Calculated properties

| compound | case | method | remark | ¹¹⁵In quadrupolar coupling constant C_Q [MHz] | quadrupole asymmetry parameter η |
|---|---|---|---|---|---|
| amorphous InGaZnO4 (cooled at 3 K/ps) | In atom (bonded to 6 O; 3.85 Å from the defect) at an O vacancy holding one H (charge +1; as H on metal; the missing O was bonded to 2 In and 1 Ga; nearest metals Ga at 1.9 Å, In at 2.0 Å, In at 2.4 Å, Ga at 3.3 Å and Zn at 3.4 Å) | DFT-r2SCAN | such values missed their lab check, which had only other elements; a learned potential made the glass | 166 | 0.49 |